Calculated properties

With r2SCAN, we obtain for the V_Mo–P complex in orthorhombic molybdenum mononitride in Pnma, #62 (P next to 3 N) a vibrational energy ħω of P in the fixed host (lowest of three modes) of 38 meV, a vibrational energy ħω of P in the fixed host (middle of three modes) of 41 meV and a vibrational energy ħω of P in the fixed host (highest of three modes) of 53 meV.

With LDA, we obtain for Si-doped SrZrO3 perovskite (1 Si replacing Zr per 8 f.u.) (stress-free, space group R-3, pseudocubic axes a ≤ b ≤ c, single domain at 0 K and fixed strain) (remark: the same calculation in r2SCAN+rVV10 missed its lab check) a lowest principal static permittivity of 32.1, a middle principal static permittivity of 32.1 and a highest principal static permittivity of 70.4.

Calculations on thermal ALD of TiSi2 on Si/Ti-terminated C54-TiSi2(131) (axes a < b < c) from Ti(CH3)2Cp2, then Si2H6 (doses: 10 Pa for 2 s then 100 Pa for 10 s, with 5 s purges) with a mean-field microkinetic model on rev-vdW-DF2 (worse than guessing on published processes) (remark: this model missed its lab check; the model has no sink for the precursor's carbon, so any that stays limits growth; saturation is unsure, as dense layers rebuild the surface; no growth of TiSi2, with solid C favoured; that may be false, as this functional puts deposition too far uphill) yield a net Si growth per cycle (200 °C) of 0.00 atoms/nm² and a net Ti growth per cycle (200 °C) of 0.00 atoms/nm².

Calculations on substitutional Ti on the Zn site (Ti_Zn) in cubic zinc telluride (in its lowest form at each charge) with DD-r2SCAN (remark: not checked against measurements) yield a relaxation volume (charge 0) of 11.5 Å³, a slope of the formation energy with tensile biaxial strain in the (001) plane (charge 0) of -33 meV/% and a slope of the formation energy with tensile strain under uniaxial stress along [110] (charge 0) of -17 meV/%.

With r2SCAN+rVV10, we obtain for B diffusion along the coincidence interface of Rh(111) with two sheets of graphene (matched at 13:16 surface cells, rotated by 13.9°, graphene strained by -1.6% and -1.6%) (remark: the same calculation in r2SCAN missed its lab check; an idealized interface) an energy of the substitutional B above the most stable state of B there of 0.99 eV and an energy of the interstitial B above the most stable state of B there of 0.00 eV.

With harmonic transition-state theory on rev-vdW-DF2, we obtain for the elementary step *Al(N(CH3)3) → *Al + *N(CH3)3 on the Al termination of NiAl(100) (remark: this method missed its lab check on barriers) a log10 of the forward rate constant in s⁻¹ (200 °C) of 4.8, a log10 of the forward rate constant in s⁻¹ (300 °C) of 6.4, a log10 of the forward rate constant in s⁻¹ (400 °C) of 7.4 and a log10 of the backward rate constant in s⁻¹ (300 °C, per site at unit coverages) of 6.9.

Calculations on the aqueous cleavage of the Si-H bond of Si(SiH3)2F-H (a cluster model of silicon) by water (helped by NH3) (3 further explicit waters, etchant at 1 mol/L, associative path) with ωB97M-V/C-PCM//B3LYP-D4 (remark: this method missed its lab check) yield a Gibbs energy of the reactant complex relative to the separated reactants (25 °C) of 22.1 kJ/mol, a Gibbs energy of the first transition state relative to the separated reactants (Si-O forms and H transfer, 25 °C) of 28.8 kJ/mol, a Gibbs energy of the intermediate relative to the separated reactants (adduct, 25 °C) of 20.2 kJ/mol, a Gibbs energy of the second transition state relative to the separated reactants (Si-H breaks and H transfer, 25 °C) of 57.8 kJ/mol and a Gibbs energy of the product complex relative to the separated reactants (25 °C) of -61.3 kJ/mol.

With HISS, we obtain for N on O's site near the interface of amorphous SiO2 on amorphous InGaZnO4 (1.3 Å into the amorphous InGaZnO4 from interface 1, at a site bonded to 1 Ga + 2 In) (remark: one site in one model; the glass itself may hold the carrier; the same calculation in HSE06 missed its lab check) a transition level above valence band of amorphous InGaZnO4 (0/-1) of 2.83 eV.